Calculations on orthorhombic Pd3Zn intermetallic [Pmmn, no. 59] with r²SCAN yield a Pd–Pd nearest-neighbor distance of 2.71 Å and a minimum Pd–Zn interatomic distance of 2.72 Å.

With r2SCAN+rVV10, we obtain for CsGaSe2-mC64 [C2/c] a minimum Ga–Se interatomic distance of 2.39 Å and a minimum Cs–Se interatomic distance of 3.60 Å.